Compound	Space group	Theory	ΔHf [eV per atom]
Y₃ThCu₈	No. 25	r2SCAN	-0.23
KTi9Sn2Bi3	C2/m	r2SCAN+rVV10	-0.36
Ag₂Ga₂TeS₃	No. 5	r2SCAN	-0.54
BaMgSe₂	No. 62	r2SCAN	-1.92
ZnNi₁₂O₆(OH)₁₀F₄	No. 8	r2SCAN+U	-1.36
Co₄IrPt₄	No. 65	r2SCAN	-0.09
Ga₄Al₁₂GeAs₁₅	No. 160	r2SCAN	-0.52
AgTe	No. 216	r2SCAN	0.08
Na₉Ir₈O₂₄	No. 148	r2SCAN	-1.20
LaScGe	No. 139	r2SCAN	-0.83
RbB₄CN₃	No. 189	r2SCAN	-1.01
Mg7Zn3O10	Pmmn	HSE06	-2.38
LiGeSi₂As₃	No. 12	r2SCAN+rVV10	-0.22
Th3NpO8	I-43m	r2SCAN	-4.06
LiLa3Ta2O8F4	I41/a	r2SCAN	-3.67
MgIn₂(P₂S₆)₂	No. 3	r2SCAN+rVV10	-0.59
CoHPO₃·H₂O	No. 62	r2SCAN+U+rVV10	-1.46
Al₂SiTe	No. 122	HSE06+D3	-0.13
CoRuOsAu2Al4	Cmcm	r2SCAN	-0.51
Na₂Pd₃P	No. 212	r2SCAN	-0.55
Na₄PtHf₄N₆	No. 10	r2SCAN	-1.29
Lu₂BeO₄	No. 62	r2SCAN	-3.57
Mg2IrCu3	R-3m	r2SCAN	-0.21
La2BC	C2/m	r2SCAN	-0.41